According to DFT (r2SCAN), palladium scandium oxide (Pd3ScO6) (Cmmm) has a DOS at the Fermi level of 0.26 per eV per atom. At the r²SCAN+rVV10 level, Cr2Se2BrCl (Pmm2) shows a magnetic moment of 1.00 Bohr magnetons per atom.